{"formula": "Ni3PdCo3", "sg": "I4mm", "xc": "EAM (force field)", "remark": "without LO-TO splitting", "highest zone-center phonon frequency [cm-1]": 304}